According to DFT-r2SCAN, an antimony dopant on a zinc site (Sb_Zn) in zinc-blende ZnSe (F-43m) (in the q = +1 charge state) has a distance from Sb to Se (the 4 nearest Se) of 2.75 Å and a stretching force constant between Sb and Se (the 4 nearest Se) of 4.1 eV/Å².